r2SCAN gives MgHfWO6 (space group P4_2nm, #102) (remark: signs depend on the cell's orientation) a piezoelectric stress coefficient (e15) of -0.13 C/m², a piezoelectric stress coefficient (e31) of -0.06 C/m² and a piezoelectric stress coefficient (e33) of -0.11 C/m².